DFT results

When Cd6 S1 Se3 Te2 [P31m, trigonal] is calculated with LDA, the volume is 29 Å3/atom.
We ran PBEsol on intermetallic Mg3TiRh4 [P4/mmm, tetragonal] and found that its volume is 14 Å3/atom.